InGa$_{3}$Al$_{2}$N$_{6}$ in P3m1, No. 156, neutral missing Al atom (site 1 of 2), 36 atoms per supercell by GGA-PBEsol -> average outward relaxation of the first-neighbor shell around the defect 0.288 Å, displacement d$_{max}$ of the most displaced host atom 0.312 Å
Mg$_{7}$Al in P$\bar{6}$m2, No. 187, neutral missing Al atom, 48 atoms per supercell by GGA-PBEsol -> average outward relaxation of the first-neighbor shell around the defect 0.004 Å, displacement d$_{max}$ of the most displaced host atom 0.027 Å